Computed values

formula; space group; functional; remark; short-wavelength limit of anomalous group-velocity dispersion in a waveguide [nm]
lithium carbide Li2C2; Immm, no. 71; MPB, on r2SCAN+rVV10 with the gap of HSE06; -; 760
dolomite-type MgSn(BO3)2; -; MPB, on r2SCAN with the gap of HSE06; -; 563
Zn2BeSi3N6; Pna2_1, no. 33; MPB, on r2SCAN with the gap of HSE06; -; 508
Ga5Al10Sb8As7; C2, no. 5; MPB, on r2SCAN+rVV10 with the gap of HSE06; the shortest wavelength that was tried; 799